Computed values

r2SCAN shifted to the HSE06 gap run on CaAsO₂Br in No. 11 finished: long-wavelength limit of the optical refractive index n_∞ = 1.93, ion-clamped dielectric constant = 3.74, n(589 nm) = 1.98, zero-frequency electronic birefringence Δn(0) = 0.132, birefringence Δn at 589 nm = 0.149, V-number = 30